With r2SCAN, we obtain for the (100) surface of Sr2Ru3O8 (space group C2/m) (ending in Sr over 4 O) (remark: The ionisation energy lies outside the usual range, so it may be wrong) an outward relaxation of surface Sr atoms relative to the slab center of -0.41 Å.

Calculations on interstitial F in KSc2F7 (space group Cmmm) with r2SCAN with HSE06 band edges yield an unpaired electron count at charge +1 of 0.00, an unpaired electron count at charge 0 of 1 and an unpaired electron count at charge -1 of 0.00.

With r2SCAN+rVV10 with HSE06 band edges, we obtain for interstitial H in Tl3SbS3 (space group R3m) a (1−/1+) defect level above the top of the valence band of 1.36 eV and a (1−/1+) defect level below the bottom of the conduction band of 0.57 eV.

Calculations on NpSnBr₆ (space group C2/m, No. 12) with r2SCAN+rVV10 yield a formation energy per atom of -1.31 eV/atom.